Computed values

* amorphous InGaZnO4 of low density (5.53 g/cm³), Zn atom (bonded to 5 O; to 4 O without the defect; 2.61 Å from the defect) at interstitial H (charge +1; as a hydroxyl; nearest metals Zn at 2.6 Å, In at 2.7 Å, In at 2.8 Å, Ga at 3.2 Å and Ga at 3.2 Å): DFT-r2SCAN (remark: not checked against measurements; a learned potential made the glass; includes a lasting rearrangement of the glass; without the cell's charged background, about 0.2 eV higher per unit of positive charge; with the core hole its sign may differ) initial-state Zn 1s core-level binding energy shift relative to the Zn average in the defect-free film -0.12 eV, initial-state chemical shift of the Zn 1s XPS binding energy from the same atom's defect-free value 0.25 eV
* hydroxylated α-cristobalite SiO$_{2}$(101) (single silanols, 4.9 OH/nm²), surface O atom (bonded to Si, and to Si of the adsorbate; 0.4 Å below the adsorbate-free surface's top heavy atom) beside the adsorbed product of the step O-SiPh(OMe)2* + H2O → O-SiPh(OH)(OMe)* + MeOH (earlier: SiPh(OMe)3 binds at O-H and loses OMe as MeOH), θ = 0.61 nm⁻²: PBEsol ΔSCF on r2SCAN+rVV10 geometries (remark: its lab check passed, but had no case like this; the product may have lower forms) E$_{B}$(O 1s) (adsorbate-free surface E$_{vac}$ = 0, calibrated to one experimental line) 537.77 eV, O 1s BE shift from the substrate signal -0.17 eV
* fcc Cu(111) with one substitutional Si atom per cell in its top layer, slab supercell with a 89 Å² surface area per side: DFT-r2SCAN average Cu–Si bond length between deposited atoms and the substrate 2.51 Å
* the gas-phase dissociative electron attachment e⁻ + SiEtCl → SiEt⁻ + Cl: PBE0-D3(BJ)//ωB97X-D3(BJ) (remark: not checked against measurements) 0 K thermochemical threshold energy 3.53 eV
* Ru(0001) with 1 ML of H in fcc sites, N atom (in C6H18N3Sn; bonded to 2 C and Sn; one of 2 alike) of reacted Sn(NMe2)4 (split into C6H18N3Sn (on Ru) and C2H7N (with H from the slab, with no bond to the surface)), θ = 0.99 nm⁻²: r2SCAN on r2SCAN+rVV10 geometries (remark: other products may be lower) net Bader charge of the nitrogen atom in the ground state -1.29 e, range (max − min) of N 1s shifts over like atoms in the initial-state approximation 0.06 eV
* SiBr$_{2}$I⁻ + H dissociation channel of electron attachment to an isolated SiHBr$_{2}$I molecule: B2GP-PLYP-D3(BJ)//ωB97X-D3(BJ) (remark: not checked against measurements) 0 K thermochemical threshold energy 0.45 eV
* 2×1-reconstructed Si(100) slab with both atoms of every dimer singly H-terminated, I atom (in HfI3; bonded to Hf; one of 3 alike) of the adsorbed product of the step Si-H* + HfI4 → Si-HfI3* + HI, θ = 0.85 nm⁻²: r2SCAN+rVV10 (remark: the product may have lower forms) length of the I–Hf bond 2.66 Å, vertical distance above the highest heavy atom of the adsorbate-free surface 3.2 Å
* tetragonal (P42/nmc) ZrO2 with Ce on 37.5% of the cation sites, stress-free, one quasi-random Zr20Ce12O64 cell: DFT-r2SCAN (remark: the same calculation in r2SCAN+rVV10 missed its lab check; the tetragonal cell is distorted, and is tetragonal only on average) mean strain-clamped static permittivity, electronic plus ionic 46.0, lowest eigenvalue of the clamped static dielectric tensor 27.2, intermediate principal clamped static permittivity ε^S 52.0, ε$_{max}$^S (static, largest principal value) 58.7